bare Mo(110) versus amorphous Si3N4 with 4.3 NH2 and 4.3 NH per nm², initial uptake of MoO2Cl2 after the inhibitor 1,2,4-triazole (100 Pa; a full layer wherever it stays), precursor gas at 10 Pa by transition-state theory on optB88-vdW//r2SCAN+rVV10 (no better than guessing on published processes) (remark: r2SCAN+rVV10 missed its lab check on sticking probabilities; first steps on ideal surfaces, not a film's selectivity; one patch of a glass that a learned potential made; the slab has a lower form; this approach missed its lab check on selectivity; uptake on Mo(110) may be too high) → log10[uptake rate on Mo(110) / uptake rate on Si3N4] at 400 °C 8.0